When the initial uptake of tricarbonyl(trimethylenemethane)ruthenium after the inhibitor pivalic acid (100 Pa; a full layer wherever it stays) on bare TiN(100) versus amorphous SiO2 with 4.1 OH per nm² (precursor at 10 Pa) is calculated with transition-state theory on optB88-vdW//r2SCAN+rVV10 (no better than guessing on published processes) (remark: r2SCAN+rVV10 missed its lab check on sticking probabilities; first steps on ideal surfaces, not a film's selectivity; one patch of a glass that a learned potential made; the reference surface relaxed to a lower form; the slab has a lower form; this approach missed its lab check on selectivity; uptake on SiO2 may be too high; uptake on TiN(100) may be too low), the orders of magnitude in uptake-rate ratio, TiN(100) over SiO2, at 150 °C is -66.5 and the orders of magnitude in uptake-rate ratio, TiN(100) over SiO2, at 250 °C is -41.5.